Simulation summary

The initial uptake of bis(cyclopentadienyl)ruthenium after the inhibitor butanethiol (100 Pa; a layer with a one-molecule gap in each cell wherever it stays) on clean TiN(100) versus amorphous SiO₂ with a surface OH density of 4.1 per nm² (p_precursor = 10 Pa) was studied in transition-state theory on optB88-vdW//r2SCAN+rVV10 (no better than guessing on published processes) (remark: r2SCAN+rVV10 missed its lab check on sticking probabilities; first steps on ideal surfaces, not a film's selectivity; one patch of a glass that a learned potential made; the limits are for a further step that takes 1 s or no time; the slab has a lower form; this approach missed its lab check on selectivity; uptake on TiN(100) may be too low), where its lower bound on log10 of the TiN(100):SiO₂ uptake-rate ratio at 150 °C equals -29.6, its lower bound on log10 of the TiN(100):SiO₂ uptake-rate ratio at 250 °C equals -26.2, its lower bound on log10 of the TiN(100):SiO₂ uptake-rate ratio at 350 °C equals -22.6, its upper limit of lg(R_TiN(100)/R_SiO₂) at T = 150 °C equals -26.9, its upper limit of lg(R_TiN(100)/R_SiO₂) at T = 250 °C equals -22.6 and its upper limit of lg(R_TiN(100)/R_SiO₂) at T = 350 °C equals -19.6.